K2 Nb1 O6 Ta1 (space group C2) | r²SCAN | mean distance from the K site to its 7 nearest neighbours 2.717 Å